Computed values

With EAM (force field), we obtain for hexagonal ordered Zr0.5Ti0.5Pd3 (space group P6_3/mmc, #194) a GH of 31.64 GPa, a Hill-averaged Young's modulus of 88.63 GPa, a C11 of 190.2 GPa, a C12 of 137.4 GPa, a C13 of 111.6 GPa and a C33 of 240.0 GPa. With HSE06, we obtain for alpha-RbN3 (space group I4/mcm) a GH of 9.82 GPa, a Hill-averaged Young's modulus of 24.94 GPa, a C11 of 34.72 GPa, a C12 of 13.30 GPa, a C13 of 9.66 GPa and a C33 of 29.15 GPa. Calculations on trigonal Ti5Ni7 (space group P-3m1, #164) with PET-OMat-S (machine-learned potential) yield a GH of 68.92 GPa, a Hill-averaged Young's modulus of 181.5 GPa, a C11 of 283.8 GPa, a C12 of 108.2 GPa, a C13 of 102.3 GPa and a C33 of 291.4 GPa. Calculations on rhombohedral Rh2Co4Pt (space group R3m, #160) with PET-OMat-S (machine-learned potential) yield a GH of 102.3 GPa, a Hill-averaged Young's modulus of 263.3 GPa, a C11 of 380.8 GPa, a C12 of 136.8 GPa, a C13 of 111.1 GPa and a C33 of 372.5 GPa. With MACE-MPA-0 (machine-learned potential), we obtain for monoclinic Rb2Cd2OSe2 (space group C2/m, #12) a GH of 11.67 GPa, a Hill-averaged Young's modulus of 29.81 GPa, a Voigt-Reuss-Hill Poisson ratio ν_VRH of 0.277, a longitudinal sound velocity vl (polycrystalline) of 2.810 km/s, a shear sound speed (polycrystalline) of 1.560 km/s and a θD^el of 170.0 K. Calculations on Ca2PtO4 (space group Pbam) with r2SCAN yield a GH of 63.31 GPa, a Hill-averaged Young's modulus of 163.8 GPa, a Voigt-Reuss-Hill Poisson ratio ν_VRH of 0.294, a longitudinal sound velocity vl (polycrystalline) of 5.836 km/s, a shear sound speed (polycrystalline) of 3.155 km/s and a θD^el of 449.9 K. Calculations on W4Pt4AgAu3 (space group I4mm) with EAM (force field) (remark: doubtful: it relaxed to a cell whose proportions differ from the given one's by over 8%) yield a GH of 27.96 GPa, a Hill-averaged Young's modulus of 79.13 GPa, a maximum zone-centre phonon frequency ω_max of the modelled cell of 169.9 cm-1, a mixing energy relative to WPtAg and WPtAu in the P4/nmm structure of -3.504 meV/atom, a Voigt-Reuss-Hill Poisson ratio ν_VRH of 0.415 and a longitudinal sound velocity vl (polycrystalline) of 3.209 km/s. Calculations on Ba4Co4Si3Ge (space group I4mm) with SevenNet-l3i5 (machine-learned potential) (remark: doubtful: it relaxed to a cell whose proportions differ from the given one's by over 8%) yield a GH of 15.87 GPa, a Hill-averaged Young's modulus of 41.73 GPa, a maximum zone-centre phonon frequency ω_max of the modelled cell of 325.3 cm-1, a Voigt-Reuss-Hill Poisson ratio ν_VRH of 0.315, a longitudinal sound velocity vl (polycrystalline) of 3.340 km/s and a shear sound speed (polycrystalline) of 1.736 km/s. Calculations on monoclinic ordered ZnSi0.75Ge0.25As2 (space group C2, #5) with SevenNet-l3i5 (machine-learned potential) yield a GH of 20.78 GPa, a Hill-averaged Young's modulus of 55.78 GPa, a maximum zone-centre phonon frequency ω_max of the modelled cell of 368.7 cm-1, a mixing energy relative to ZnGeAs2 and ZnSiAs2 in the Ama2 structure of -7.477 meV/atom, a Voigt-Reuss-Hill Poisson ratio ν_VRH of 0.342 and a longitudinal sound velocity vl (polycrystalline) of 4.324 km/s. Calculations on tetragonal Ba4In2O (space group I4_1/amd, #141) with SevenNet-0 (machine-learned potential) (remark: doubtful: it relaxed to a cell whose proportions differ from the given one's by over 8%) yield a GH of 11.84 GPa, a Hill-averaged Young's modulus of 31.72 GPa, a C11 of 52.85 GPa, a C12 of 28.78 GPa, a C13 of 23.77 GPa and a C33 of 42.54 GPa. With SevenNet-l3i5 (machine-learned potential), we obtain for monoclinic Ba2Au6Tl5In (space group Pm, #6) a GH of 6.66 GPa, a Hill-averaged Young's modulus of 18.74 GPa, a maximum zone-centre phonon frequency ω_max of the modelled cell of 104.9 cm-1, a mixing energy relative to BaAu3In3 and BaAu3Tl3 in the Pmmn structure of 3.162 meV/atom, a Voigt-Reuss-Hill Poisson ratio ν_VRH of 0.407 and a longitudinal sound velocity vl (polycrystalline) of 1.957 km/s. Calculations on ZrTiPd (space group P4/mmm) with PET-OMAD-S (machine-learned potential) yield a GH of 46.54 GPa, a Hill-averaged Young's modulus of 124.7 GPa, a C11 of 184.2 GPa, a C12 of 97.71 GPa, a C13 of 115.8 GPa and a C33 of 145.7 GPa.